{"formula": "W(110) (clean surface)", "case": "reaction Hf(OiPr)4 → C12H27HfO4* + H* (by C-H scission; Hf(OiPr)4 = tetraisopropoxohafnium) at a full inhibitor layer of (dimethylamino)trimethylsilane (bound by SiMe3(NMe2) → SiC5H14N* + ½ H2; 2.0 per nm²), 1.48 nm² cell", "xc": "r2SCAN+rVV10", "remark": "an unconfirmed saddle; the inhibitors move aside, over an unknown barrier", "d(C–H) of the reacting pair at the TS [Å]": 1.47, "d(H–W) of the reacting pair at the TS [Å]": 1.83, "d(C–W) of the reacting pair at the TS [Å]": 2.43}
{"formula": "bare Ru(0001)", "case": "reaction Hf(OiPr)4 → C12H27HfO4* + H* (by C-H scission; Hf(OiPr)4 = tetraisopropoxohafnium) at a full inhibitor layer of (dimethylamino)trimethylsilane (bound by SiMe3(NMe2) → SiC5H14N* + ½ H2; 1.9 per nm²), less one molecule per cell,, 1.57 nm² cell", "xc": "r2SCAN+rVV10", "d(C–H) of the reacting pair at the TS [Å]": 1.56, "d(H–Ru) of the reacting pair at the TS [Å]": 1.69, "d(C–Ru) of the reacting pair at the TS [Å]": 2.43}